DFT results

SICl (space group P1, no. 1) / evGW0@r²SCAN / computed electronic band gap: 3.25 eV
ZrTiWSi6 (space group P2) / HSE06 / computed electronic band gap: 0.00 eV
VSeBr (space group P2$_1$/m, no. 11), at 4 GPa / r²SCAN+D3(BJ) / computed electronic band gap: 0.45 eV
NiHf$_6$Sb$_2$ (space group P-62m, no. 189), at the lattice parameters of Hf$_6$NiGa$_2$ / HSE06 / computed electronic band gap: 0.00 eV
SnAgCa$_2$ (space group P4/mmm, no. 123) / PBEsol / computed electronic band gap: 0.00 eV
PbGeTeO6 (space group P312) / MGGAC / computed electronic band gap: 2.84 eV
In3Ga2P2Sb3 (space group R3m), -1% uniaxial strain along [0001] / r2SCAN / computed electronic band gap: 0.00 eV
Al$_4$InSb$_5$ (space group Imm2, no. 44), (001) in-plane biaxial strain of +1.5% / r²SCANh / computed electronic band gap: 1.64 eV
Ca2Mg4Te5S (space group C2/m) / HSE06 / computed electronic band gap: 1.79 eV
tricalcium divanadate (Ca$_3$V$_2$O$_8$) (space group C2/m, no. 12) / r²SCAN0 / computed electronic band gap: 6.36 eV [observed: Ca3V2O8 (R3c): optical gap = 3.5 eV (fundamental absorption boundary, optical absorption)]
Ir6SiGe (space group I-42m) / LDA / computed electronic band gap: 0.00 eV
Ra2AuInO4 (space group P4/mmm), -0.75% biaxial strain in the (110) plane / r2SCAN / computed electronic band gap: 1.90 eV
Cu2Zn3 (space group P-3m1) / HSE06 / computed electronic band gap: 0.00 eV
CaMgO$_2$ (space group R-3m, no. 166), (0001) in-plane biaxial strain of -1.6% / r²SCANh / computed electronic band gap: 5.88 eV
Nb$_2$VCN$_2$ (space group Amm2, no. 38) / HSE12s+SOC / computed electronic band gap: 0.00 eV
ZrTi2Ni3Si3 (space group P3m1), +3% biaxial strain in the (0001) plane / GW (G0W0 from r²SCAN) / computed electronic band gap: 1.04 eV
Hg$_2$Be$_2$STe$_3$ (space group Pmm2, no. 25), (001) in-plane biaxial strain of -1% / r²SCAN0 / computed electronic band gap: 1.87 eV
Ta$_3$B$_4$ (space group Immm, no. 71) / r²SCAN+SOC / computed electronic band gap: 0.00 eV
zinc-blende cadmium monosulfide (space group F-43m, no. 216) / HSE06 / computed electronic band gap: 2.15 eV [observed: band gap = 2.42 eV (sphalerite, 298 K)]
Pd$_2$Ti$_2$GeSi (space group R3m, no. 160), (0001) in-plane biaxial strain of -1.2% / HSEsol / computed electronic band gap: 1.01 eV
cobalt monoaluminide (CoAl) (space group R-3m, no. 166) / HSE06 / computed electronic band gap: 0.00 eV [observed: CoAl (Pm-3m): band gap = 0 eV (metallic, no gap)]
Al$_5$In$_2$Sb$_4$As$_3$ (space group R3m, no. 160), at 1 GPa / LC-ωPBE+SOC / computed electronic band gap: 5.40 eV
Ag2Bi2S3Se (space group C2) / WC / computed electronic band gap: 0.42 eV
RaAl2Br6 (space group R3) / B1WC / computed electronic band gap: 4.39 eV
sinoite (disilicon dinitride oxide) / r2SCAN / computed electronic band gap: 5.63 eV
Al$_3$IrCa (space group I4mm, no. 107) / HSE06 / computed electronic band gap: 0.00 eV
MgCdSSe (space group Cm, no. 8) / PBEsol / computed electronic band gap: 1.62 eV
Pd$_2$WTi$_3$ (space group Cmmm, no. 65), at 3 GPa / HSE06 / computed electronic band gap: 0.00 eV
HfNbO4 (space group I-4m2) / PBEsol / computed electronic band gap: 0.00 eV
Sn$_6$SiO$_8$ (space group F-43m, no. 216) / sX-LDA / computed electronic band gap: 1.82 eV
GaPtZr (space group P6$_3$/mmc, no. 194), +0.75% uniaxial strain parallel to [11-20] / HSE06 / computed electronic band gap: 0.00 eV
Fe$_2$MgO$_3$ (space group C2/m, no. 12), at 3 GPa / HSE06 (remark: not the ground state; doubtful) / computed electronic band gap: 2.76 eV